[r2SCAN+rVV10] Ca4Au3Sb (I4/mmm): calculated band gap = 0.00 eV